1. CuIn (R3̄m): PBEsol ΔHf 0.2 eV per atom
2. ordered Hg₀.₅Zn₀.₅S₀.₆₂₅Se₀.₃₇₅ (Cm): PBEsol ΔHf -0.4 eV per atom